[SevenNet-l3i5 (machine-learned potential)] GaAlNP (P3m1), -1.5% uniaxial strain along [11-20]: energy relative to the unstrained cell = 1.063 meV/atom, uniaxial stress, positive in tension = -1.454 GPa
[LAK] MgNb2Ti (P4/mmm): volume = 19.2 Å³ per atom
[DFT (LDA)] GaSeI (P21/m): hole mass (harmonic mean over directions) = 0.460 m_e
[hybrid DFT (HSE06)] AgGaGeSe4 (I-4), -1.2% uniaxial strain along [100]: volume = 25.7 Å³ per atom
[DFT (r2SCAN)] PbAg2Se2 (P-3m1): density = 7.829 g/cm³, mean distance to the nearest neighbour = 2.809 Å, lattice constant a = 4.401 Å, lattice constant c = 7.346 Å, mean distance from the Pb site to its 6 nearest neighbours = 3.085 Å
[DFT (r2SCAN)] YPdZn4 (R3m): lowest optical phonon at the zone centre (negative if imaginary) = 75.23 cm⁻¹
[HSE12s] CoW (Pm-3m) (remark: not the ground state): calculated band gap = 0.00 eV
[HSE06+BSE] Na2TlInBr4 (P2/m): refractive index at 589 nm with excitons = 2.317
[DFT (PBEsol)] HfVTa4Nb4 (P-1): longitudinal speed of sound in a polycrystal = 4.431 km/s, transverse speed of sound in a polycrystal = 1.966 km/s, elastic Debye temperature = 254.4 K
[PBE0-1/3+SOC] BiTeF (P63mc), +2% biaxial strain in the (0001) plane, other dimensions held: calculated band gap = 2.08 eV
[HISS] BaAg2SiSe4 (I-42m), +1.5% biaxial strain in the (001) plane: calculated smallest direct gap = 2.255 eV, energy relative to the unstrained cell = 2.850 meV/atom, mean in-plane stress, positive in tension = 1.157 GPa
[DFT (LDA)] K2MgGeSe4 (I-42m), +1.2% biaxial strain in the (110) plane: volume = 25.4 Å³ per atom
[optB88-vdW] Na7TaO6 (R3): volume = 13.3 Å³ per atom
[DD-RSH-CAM] AlWN3 (P2_1/m): calculated smallest direct gap = 3.498 eV
[r2SCAN+SOC] La2PtAl3 (R-3m): density of states within about 0.2 eV of the Fermi level = 0.502 states/eV per atom
[rev-vdW-DF2] NbPd2 (Immm): lowest optical phonon at the zone centre (negative if imaginary) = 132.9 cm⁻¹
[DFT (PBEsol)] BaYF5 (P4/mmm), -2.25% biaxial strain in the (001) plane: lowest optical phonon at the zone centre (negative if imaginary) = 89.88 cm⁻¹, mean electronic relative permittivity = 2.751, long-wavelength refractive index (mean over directions) = 1.659, birefringence (extraordinary less ordinary index) = -0.021
[hybrid DFT (HSE06)] RuCo2Ga3 (P4/mmm): bulk modulus = 206 GPa
[MACE-MPA-0 (machine-learned potential)] ordered Sr1.5Ca0.5SnO4 (Pm): bulk modulus = 104 GPa
[PET-OMAD-S (machine-learned potential)] LaScNi2Sn2 (P-3m1): volume = 20.3 Å³ per atom
[HSE06+D3(BJ)] C4O6 (P2_1/c), at 2 GPa: volume = 10.4 Å³ per atom
[DD-r2SCANH] CsBrF2 (Pnnm): calculated band gap = 7.96 eV
[MACE-MPA-0 (machine-learned potential)] PtMn3B2 (Fmm2): volume = 10.0 Å³ per atom
[r2SCAN+D3(BJ)] TaF4 (tantalum(IV) fluoride) (I4/mmm) (remark: doubtful): lattice constant c = 7.885 Å
[DFT (r2SCAN)] W2MoPt (P4/mmm) (remark: without LO-TO splitting): highest zone-center phonon = 222 cm⁻¹
[hybrid DFT (HSE06)] InSn7 (I-42m): calculated band gap = 0.00 eV
[MACE-MPA-0 (machine-learned potential)] HfMnFe6Al4 (C2/m): shear modulus (Hill average) = 69.64 GPa, Young's modulus (Hill average) = 179.4 GPa, highest zone-centre vibration of the computed cell = 341.5 cm⁻¹, Poisson's ratio (Hill average) = 0.288, longitudinal speed of sound in a polycrystal = 5.595 km/s, transverse speed of sound in a polycrystal = 3.052 km/s
[DFT (PBEsol)] Fr2TlInCl6 (Fm-3m): elastic constant C44 = 3.95 GPa, Poisson's ratio (Hill average) = 0.341, longitudinal speed of sound in a polycrystal = 2.559 km/s, transverse speed of sound in a polycrystal = 1.256 km/s, elastic Debye temperature = 130.6 K
[SOGGA] Cu2Te2S (C2/m), +3% biaxial strain in the (001) plane: density of states within about 0.2 eV of the Fermi level = 0.456 states/eV per atom, energy relative to the unstrained cell = 4.250 meV/atom, mean in-plane stress, positive in tension = 1.067 GPa
[DFT (r2SCAN)] HfIr2Ga (I4/mmm), -1.6% biaxial strain in the (001) plane: density of states within about 0.2 eV of the Fermi level = 0.238 states/eV per atom, mean Fermi velocity = 8.944 10⁵ m/s, energy relative to the unstrained cell = 8.730 meV/atom, mean in-plane stress, positive in tension = -5.521 GPa
[PET-OMAD-S (machine-learned potential)] In3Ga2B2Bi7 (R3m): bulk modulus = 42 GPa
[WC] zinc blende beryllium monoxide, +3% biaxial strain in the (001) plane: calculated smallest direct gap = 6.789 eV; vs experiment: unstrained BeO (bromellite, P63mc): band gap 10.2 eV